Computed values

r2SCAN gives an O atom (bonded to 1 Ga and 3 Zn; 2.84 Å from the defect) at an O vacancy holding one H (charge +1; as H on metal; the missing O was bonded to 3 In and 1 Ga; nearest metals In at 2.1 Å, In at 2.2 Å, Ga at 2.3 Å, In at 2.3 Å and Ga at 3.3 Å) in amorphous InGaZnO4 (a-InGaZnO4) (remark: such values missed their lab check; a learned potential made the glass) a C_Q (e²qQ/h) of ¹⁷O of -4.18 MHz and an asymmetry ηQ of the quadrupole coupling tensor of 0.74.